First-principles data

Compound & Space group & Theory & Result \\
\hline
Sc-Zr-Ir compound ScZrIr2 & P4/mmm & hybrid DFT (HSE06) & calculated band gap E_g 0.00 eV \\
ytterbium tungsten oxide (YbWO4) & Cmmm & hybrid DFT (HSE06) & V/N 13.1 Å^3/atom \\
ordered CdGa0.5Al0.5 & C2/m & hybrid DFT (HSE06) & V/N 20.1 Å^3/atom \\
Nb3CN2 & P-62m & DFT (r2SCAN) & formation energy from the elements -1.01 eV atom⁻¹ \\